Calculated properties

1. Sc6Sb5Se (space group C2/m): r²SCAN λ⟨ω²⟩ (r2SCAN) 69 meV², logarithmic average phonon frequency ω_log in r2SCAN 19.4 meV
2. InZrCu2 (space group Fm-3m): r²SCAN λ⟨ω²⟩ (r2SCAN) 74 meV², logarithmic average phonon frequency ω_log in r2SCAN 13.0 meV
3. InZr2C MAX phase: r²SCAN λ⟨ω²⟩ (r2SCAN) 183 meV², logarithmic average phonon frequency ω_log in r2SCAN 21.4 meV
4. Hf2CS MAX phase: r²SCAN λ⟨ω²⟩ (r2SCAN) 224 meV², logarithmic average phonon frequency ω_log in r2SCAN 25.1 meV
5. GaAg3 (space group P-6m2): r²SCAN λ⟨ω²⟩ (r2SCAN) 54 meV², logarithmic average phonon frequency ω_log in r2SCAN 10.5 meV
6. SmAuAs2 (space group Pnma): r²SCAN λ⟨ω²⟩ (r2SCAN) 60 meV², logarithmic average phonon frequency ω_log in r2SCAN 12.0 meV
7. Er2NiSn6 (space group Cmmm): r²SCAN λ⟨ω²⟩ (r2SCAN) 58 meV², ω_log 12.0 meV
8. CdAg3 (space group I4/mmm): r²SCAN λ⟨ω²⟩ (r2SCAN) 31 meV², logarithmic average phonon frequency ω_log in r2SCAN 10.8 meV
9. ScBC (space group P63/mmc): r²SCAN λ⟨ω²⟩ (r2SCAN) 666 meV², logarithmic average phonon frequency ω_log in r2SCAN 52.5 meV
10. Heusler GaCu2Sc (space group Fm-3m): r²SCAN λ⟨ω²⟩ (r2SCAN) 98 meV², logarithmic average phonon frequency ω_log in r2SCAN 12.2 meV
11. Mo5Ta3 (space group Immm): r²SCAN λ⟨ω²⟩ (r2SCAN) 113 meV², ω_log 20.5 meV
12. rock-salt zirconium carbide (space group Fm-3m): r²SCAN λ⟨ω²⟩ (r2SCAN) 474 meV², logarithmic average phonon frequency ω_log in r2SCAN 40.9 meV
13. Cu4MgY (space group F-43m): r²SCAN λ⟨ω²⟩ (r2SCAN) 81 meV², logarithmic average phonon frequency ω_log in r2SCAN 15.7 meV
14. D022 hafnium trialuminide (space group I4/mmm): r²SCAN λ⟨ω²⟩ (r2SCAN) 173 meV², logarithmic average phonon frequency ω_log in r2SCAN 23.8 meV, J_d (clean limit) 0.00 MA/cm²
15. NbZrB3 (space group Cmcm): r²SCAN λ⟨ω²⟩ (r2SCAN) 467 meV², ω_log 38.9 meV
16. Cs2AgCd (space group R3m): r²SCAN λ⟨ω²⟩ (r2SCAN) 12 meV², logarithmic average phonon frequency ω_log in r2SCAN 4.6 meV
17. PtMo5Ta6 (space group Immm): r²SCAN λ⟨ω²⟩ (r2SCAN) 116 meV², ω_log 19.1 meV
18. CdAu3Li (space group C2/c): r²SCAN λ⟨ω²⟩ (r2SCAN) 65 meV², logarithmic average phonon frequency ω_log in r2SCAN 8.8 meV
19. La4Pb2I3 (space group P-3m1): r²SCAN λ⟨ω²⟩ (r2SCAN) 28 meV², logarithmic average phonon frequency ω_log in r2SCAN 8.9 meV
20. Nb2C (space group P-3m1): r²SCAN λ⟨ω²⟩ (r2SCAN) 241 meV², ω_log 21.6 meV
21. PrPdSn (space group P-62m): r²SCAN λ⟨ω²⟩ (r2SCAN) 28 meV², logarithmic average phonon frequency ω_log in r2SCAN 10.8 meV
22. AlTcNb (space group P4/nmm): r²SCAN λ⟨ω²⟩ (r2SCAN) 125 meV², logarithmic average phonon frequency ω_log in r2SCAN 21.7 meV
23. Ti4SiC2 (space group Cmcm): r²SCAN λ⟨ω²⟩ (r2SCAN) 584 meV², ω_log 34.4 meV
24. Pr4Ge2I3 (space group P-3m1): r²SCAN λ⟨ω²⟩ (r2SCAN) 46 meV², logarithmic average phonon frequency ω_log in r2SCAN 11.4 meV